Calculated properties

Task: estimate the transition-state theory on optB88-vdW//r2SCAN+rVV10 result for the reaction O-H* + MoO2Cl2 → O-MoO2Cl* + HCl at a full inhibitor layer of pivalic acid (bound by tBuCOOH + OH* → C5H9O2* + H2O; 3.6 per nm²), less one molecule per cell, on non-crystalline Al2O3 with 7.2 surface OH groups per square nanometer (1.11 nm² cell, gas at 10 Pa) (remark: not checked against measurements; from a constrained structure, not a true saddle; one patch of a glass that a learned potential made; the slab has a lower form; the true top may be higher; with estimated vibrations).
Answer: log10 of the net turnover frequency in s⁻¹ at 250 °C, neglecting competing reactions 0.4, log10 of the net turnover frequency in s⁻¹ at 400 °C, neglecting competing reactions 0.3 and log10 of the net turnover frequency in s⁻¹ at 550 °C, neglecting competing reactions 0.2

Q: What does r²SCAN give for H interstitial in 1:1:2 (In:Ga:Zn) amorphous In-Ga-Zn oxide (charge -1, as a hydroxyl whose O is bonded to Zn at 2.06 Å, Zn at 2.13 Å, In at 2.32 Å, with the next O 2.91 Å from H) (remark: a learned potential made the glass; this method's wavenumbers just missed their lab check)?
A: The harmonic O-H stretching frequency is 3733 cm^-1, the d_O-H is 0.967 Å and the QB(H) is 0.58 e.

Task: estimate the r²SCAN result for an In atom (bonded to 4 O; to 5 O without the defect; 3.34 Å from the defect) at interstitial H (charge -1; as a hydroxyl; nearest metals Zn at 2.5 Å, In at 2.7 Å, Zn at 2.7 Å, Ga at 3.0 Å and Zn at 3.2 Å) in low-density non-crystalline InGaZnO4 (mass density 5.24 g/cm³) (remark: not checked against measurements; a learned potential made the glass; metals trap two of the electrons, and in HSE06 such forms are almost never as stable as charge +1; includes a lasting rearrangement of the glass; without the cell's charged background, about 0.2 eV higher per unit of positive charge; with the core hole its sign may differ).
Answer: initial-state chemical shift of the In 1s binding energy from its mean in the defect-free film 0.09 eV and In 1s binding energy shift in the initial-state approximation, relative to the same atom without the defect 0.01 eV

Task: estimate the r2SCAN+rVV10 result for a vacuum-separated ZrO2 (111) slab containing 5 cation planes and constructed from the non-centrosymmetric orthorhombic structure (space group Pca2_1) (polar axis c, at +3% biaxial strain, with 1 × (OH⁻ added on the positive face and H⁺ added on the negative face) per 49 Å² cell) (remark: not checked against measurements).
Answer: percent change in the distance between cation planes 1 and 2 with respect to the bulk (counting from the positively polarized surface) -0.3 %, percent change in the distance between cation planes 2 and 3 with respect to the bulk (counting from the positively polarized surface) -0.1 %, percent change in the distance between cation planes 3 and 4 with respect to the bulk (counting from the positively polarized surface) 0.1 % and percent change in the distance between cation planes 4 and 5 with respect to the bulk (counting from the positively polarized surface) -0.4 %

Q: What does ωB97M-V/SMD//B3LYP-D4 give for the aqueous-phase reaction of HF with Si(SiH3)(OH)2-SiH3 (Si cluster model) that breaks the Si-Si bond (3 further explicit waters, etchant at 1 mol/L, associative path) (remark: this method missed its lab check)?
A: The electronic energy change on forming the reactant complex from the isolated reactants is -34.8 kJ/mol, the E_elec rel. to isolated reactants (TS1, Si-F formation, 2 × H transfer) is -1.1 kJ/mol, the ΔE_elec of the intermediate (adduct) vs. separated reactants is -21.1 kJ/mol, the electronic energy of the second transition state relative to the separated reactants (Si-Si breaks and 2 H transfers) is 9.1 kJ/mol and the electronic energy of the exit-channel complex relative to the separated-reactant asymptote is -163.8 kJ/mol.

Q: What does ωB97M-V//ωB97X-D3(BJ) give for the gas-phase electron-impact dissociative ionization e + GeOF2 → GeF2⁺ + O + 2e (remark: not checked against measurements; unsure, as CCSD(T) disagrees)?
A: The Eth (thermochemical, 0 K) is 14.27 eV.

Task: estimate the rev-vdW-DF2 result for Mn single atom + V_S(top) + V_S(bottom), same column, in free-standing 1H-TaS2 monolayer (where it lands) (remark: the same calculation in r2SCAN+rVV10 missed its lab check).
Answer: perpendicular distance from the mid-plane of the sheet 2.07 Å

Q: What does B3LYP-D4/C-PCM with no outer waters give for aqueous-phase [Ca(C4H4O6)(H2O)5] (dodecahedral, singlet, ligand bound by 2 alcohol OH and 1 carboxyl O, protonated at coordinated alcohol O ×2; ligand, in any protonation state: L-tartrate)?
A: The O–H bond length for the most positively charged H is 0.969 Å, the zero-point energy is 552.2 kJ/mol and the coordination number of Ca is 8.

Task: estimate the PBEsol on rescaled r2SCAN geometries result for an unsupported 1.15-nm-thick nanosheet with (111) faces, made of cubic aluminium in Fm-3m, no. 225 (5 atomic layers, with 7.3 F atoms/nm² adsorbed in an ordered layer on the top face, 300 K, current along [1-21]) (remark: not checked against measurements).
Answer: G_ball/W (ΔEF = -0.2 eV) 15.4 G₀/nm, G_ball/W (ΔEF = -0.1 eV) 16.3 G₀/nm, G_ball/W (ΔEF = +0.1 eV) 17.4 G₀/nm and G_ball/W (ΔEF = +0.2 eV) 17.7 G₀/nm

Task: estimate the r²SCAN result for a Zn atom (bonded to 5 O; 3.22 Å from the defect) at interstitial H (charge +1; as a hydroxyl; nearest metals Ga at 2.3 Å, Zn at 2.4 Å, Ga at 2.8 Å, In at 3.1 Å and Zn at 3.2 Å) in amorphous phase of In-Ga-Zn-O with 4:2:3 cation stoichiometry (remark: such values missed their lab check; a learned potential made the glass).
Answer: ⁶⁷Zn quadrupole coupling C_Q (eQV_zz/h) -17.0 MHz and electric field gradient asymmetry parameter 0.44

Task: estimate the B2GP-PLYP-D3(BJ)//ωB97X-D3(BJ) result for gaseous MoBr3 (name: molybdenum tribromide) (remark: not checked against measurements).
Answer: IP_vert 8.56 eV, IE_ad 8.45 eV, vertical electron affinity 1.96 eV, adiabatic electron affinity EA_ad 2.58 eV and vertical detachment energy (VDE) of the anion 3.12 eV

Q: What does r2SCAN with HSE06 band edges + a hydrogenic model with r2SCAN's band mass give for Sn on Ga's site in zinc-blende GaAs in F-43m (remark: spin-orbit coupling matters here, and is left out; this method missed its lab check)?
A: The (+/0) donor level above the valence band is 1.35 eV and the donor ionization energy (+/0) is 0.01 eV.
Experiment gives GaAs (F-43m) a defect level below the conduction band of 0.006 eV (for Sn, simple donor) and a defect level below the conduction band of 0.006 eV (for Sn, shallow donor).